DFT results

Task: estimate the GGA-PBE result for Ge5SiN8 (space group No. 6) (remark: doubtful).
Answer: hole effective mass (harmonic mean over directions) 7.180 m₀

Task: estimate the RPBE result for ZnRe2 (space group No. 139).
Answer: density of states within about 0.2 eV of the Fermi energy 0.377 states/eV per atom and mean Fermi speed 5.208 10⁵ m/s